Simulation summary

Calculations on gaseous MoCl(CO)2 (name: dicarbonylchloromolybdenum) with binary-encounter-Bethe (BEB) theory on G0W0 levels//ωB97X-D3(BJ) (remark: not checked against measurements; a ground state's spin is unsure) yield a maximum total electron ionization cross section σ_max of 15.1 Å² and an electron energy at the peak of the ionisation cross section of 77 eV.
Calculations on the reaction Ru(C6H6)(chd)(g) + AlH(CH3)2(g) → RuAl(s) + 2 C6H6(g) + 1/2 H2(g) + 2 CH4(g) (chd: 1,3-cyclohexadiene) with r2SCAN+rVV10//rev-vdW-DF2 (remark: this method missed its lab check, putting depositions too far uphill) yield an electronic energy change of the reaction, ΔE of -4.24 eV, a ΔG at 200 °C with each gas at 1 bar of -5.56 eV, a ΔG at 300 °C with each gas at 1 bar of -5.82 eV and a ΔG at 400 °C with each gas at 1 bar of -6.08 eV.
With rev-vdW-DF2, we obtain for an ordered monolayer of the phosphonic acid C4H11O3P (R-PO(OH)2 → RPO3H* + ½ H2, R = butyl) on bare ZrN(100) (3.82 molecules per nm², 2 per cell) (remark: this kind of calculation missed its lab check; such changes were mostly too negative) a work function shift ΔΦ on coating of 0.18 eV.
With HSE06 hybrid DFT, we obtain for a C dangling bond (backed by three C, a C on a Si site of the top layer) with Sb in place of the C near the interface of SiO2 on the polar faces of 4H-SiC (model 4) (1.1 Å deep in 4H-SiC, interface 1, Si-face (0001) 4H-SiC/SiO₂) (remark: one site in one model) a net spin magnetic moment in charge state 0 of 0.00 μB, a d_min of the Sb atom (bond to C, q = 0) of 2.170 Å and an IAO charge of the Sb atom, charge state 0 of 0.87 e.
With RPBE, we obtain for an O dangling bond (backed by two Hf) near the interface of amorphous HfO2 on monolayer MoS2 (1.4 Å into the amorphous HfO2 from interface 2, total charge 0, reaction: O-H + H′2 → O-H′ + HH′) (remark: one path at one site in one model; not checked against measurements) an IS energy vs. isolated neutral passivated site + H₂(g) of 0.71 eV, an E(TS) w.r.t. isolated passivated site (q = 0) + gas-phase H₂ of 1.93 eV and an E_final − [E(isolated neutral passivated site) + E(H₂, gas)] of 0.67 eV.
With rev-vdW-DF2, we obtain for Al(iPr-amd)(C2H5) adsorbed on Al/Cu-terminated θ-CuAl2(101) (iPr-amd: N,N'-diisopropylacetamidinate) a nearest-neighbour Al_ads–Cu_surf distance of 2.38 Å, a d_min(Al_ads-Al_surf) of 2.94 Å, a nearest-neighbour N_ads–Al_surf distance of 2.09 Å, a maximum Al-C bond length within the adsorbate of 2.46 Å, a d_max(C-C) within the adsorbate of 1.54 Å and a maximum Al-N bond length within the adsorbate of 2.08 Å.
Calculations on an ordered monolayer of the carboxylic acid C12H22O2 (R-COOH → RCOO* + ½ H2, R = undec-10-enyl) on bare Al(111) surface (molecular coverage 4.15 nm⁻², 2 per periodic cell) with rev-vdW-DF2 (remark: this kind of calculation missed its lab check; such changes were mostly too negative; a thicker slab binds a little more weakly) yield a work function shift ΔΦ on coating of -1.28 eV.
Calculations on a vacancy on the carbon sublattice neighboring interstitial hydrogen in 4H-silicon carbide (quasi-cubic (k) C site, total magnetic moment 1 μB for q = +2 and 0 μB for q = +1, metastable configuration for q = +2) with HISS (remark: one charge is never the lowest (negative U); this method missed its lab check) yield a (2+/1+) level relative to the valence band maximum of 1.05 eV and a (2+/1+) level's depth below the conduction band minimum of 2.63 eV.
Calculations on the etch step Cl2(g) → Cl (on its neighbour Ge) + Cl (on the site's own Ge), with the surface's Ge-Ge (the named bond) parted (the first reaction of Cl2 near the Ge-Ge back bond of (*Ge)2GeF2; once the site has reacted with 1 F2) on Ge(111), with one F on each top Ge atom (1.25 nm² cell) with rev-vdW-DF2//r2SCAN+rVV10 (remark: r2SCAN+rVV10 missed its lab check on barriers; an adsorbed atom starts beneath the surface; another bond may react more easily) yield a barrier height measured from the adsorbed state of 0.50 eV, a TS energy relative to separated reactants of 0.32 eV, an activation barrier in the reverse direction of 1.80 eV and a maximum energy climb along the reaction path, from any state to a later one of 0.50 eV.
With PBE0-D3(BJ)//ωB97X-D3(BJ), we obtain for the gas-phase dissociative ionization e⁻ + ZrF3(NMe2) → ZrF3 + NMe2⁺ (rearranged) + 2 e⁻ (remark: not checked against measurements) a 0 K thermochemical limit for the reaction of 9.65 eV.
Calculations on an ordered monolayer of the thiol C18H38S (R-SH → RS* + ½ H2, R = octadecyl) on bare Re(0001) surface (molecular coverage 4.36 nm⁻², 2 per periodic cell) with optB88-vdW on rev-vdW-DF2 geometries (remark: this kind of calculation missed its lab check; such changes were mostly too negative; noisy by about 0.05 eV) yield a work function shift ΔΦ on coating of -1.77 eV.
With HSE06 ΔSCF on r2SCAN+rVV10 geometries, we obtain for a C atom (bonded to 3 H, and to Hf of the surface) of intact adsorbed InMe3 on monoclinic HfO₂(1̄11) fluorinated to 18.3 F atoms/nm² (surface coverage 0.76 nm⁻²) (remark: not checked against measurements; the surface is metastable, as it has a lower form; partly dissociated, with a bond stretched by over 18%; at best metastable, as a reacted form is lower; a bond of the surface opens) a C 1s core-level shift relative to C bonded to 3 H and In in gas-phase InMe3 of 0.68 eV.